Crystal	Symmetry	Case	Theory	Remark	Result
Nb3Rh	P4/mmm	Ti substituting for Nb (next to 8 Nb), 1 in 24	HSE06	-	energy of substitution 0.24 eV
ZrGeO4	P21/c	(010) surface, 9.3 Å film	LDA	-	ionization potential 7.88 eV
ordered YSe<sub>1.5</sub>S<sub>0.5</sub>	P1, triclinic	-	HSE06	-	volume 25.5 Å³ per atom
BaCu2Al	-	(11-20) film, about 13 Å thick (on the ordered crystal's own axes), with Sr for the outermost Ba	r2SCAN	doubtful	DOS within ~0.2 eV of E<sub>F</sub> 0.698 states/eV per atom
Ga<sub>2</sub>Au<sub>3</sub>Pd<sub>3</sub>	P-62m, hexagonal	-	r2SCAN	-	calculated bandgap energy 0.00 eV
ZnPd<sub>4</sub>Ti<sub>2</sub>Mg	R-3m, rhombohedral	neutral palladium antisite on the magnesium site, supercell of 32 atoms	r2SCAN	-	avg. 1NN radial relaxation around the defect (+ outward, − inward) 0.073 Å; maximum host-atom displacement 0.097 Å
Pt<sub>5</sub>SSe<sub>8</sub>Te	P3m1, trigonal	-	r2SCAN+rVV10	-	DOS within ~0.4 eV of E<sub>F</sub> 0.244 states/eV per atom
MgCu6Zn6	P6/mmm	-	PET-MAD-S 1.6 (machine-learned potential)	-	G<sub>Hill</sub> 36.39 GPa; Young's modulus E in the Hill approximation 97.86 GPa; C11 165.2 GPa; C12 87.94 GPa; C13 58.22 GPa; C33 206.2 GPa